At the r²SCAN+rVV10 level, the band of the torsion of OH bonded to Si (mixed with the C-C stretch of CH3 bonded to C; N-Si stretch of SiH2 bonded to N and O; the higher in wavenumber of 2 such; one mode per cell) at the reacting site after the step O-SiMe3* + SiH2(NEt2)2 → O-SiH2(NEt2)* + SiMe3(NEt2) (earlier: SiMe3(NMe2) binds at O-H and loses NMe2 as HNMe2) on (101) surface of α-cristobalite SiO₂ with 4.9 Q³ silanols/nm² (supercell cross-section 1.6 nm²) (remark: such values missed their lab check in r2SCAN+rVV10; the product may have lower forms) shows a harmonic frequency ω of 951 cm^-1.